HSE06 hybrid DFT run on polar orthorhombic hafnia (Pca21), F-vacancy pair (F_{O}–V_{Hf}), ground-state configuration in each charge state (remark: not checked against measurements) finished: V_rel (q = -3, EF = VBM) = 7.8 Å^3, V_rel (q = -3, EF = CBM) = 3.6 Å^3, slope of defect formation energy vs. (001) biaxial tensile strain, charge state -3, Fermi level at VBM = -91 meV/%, ∂E_form/∂ε for [100] uniaxial loading with free lateral relaxation, tensile strain positive, charge -3, Fermi energy at the VBM = 19 meV/%
HSE06 hybrid DFT run on GaN (gallium(III) nitride), Si-vacancy pair (Si_{Ga}–V_{Ga}), most stable configuration on the diffusion path (remark: a rival form or path lies close; not checked against measurements) finished: V_rel (q = -2, EF = VBM) = -2.1 Å^3, V_rel (q = -2, EF = CBM) = -14.3 Å^3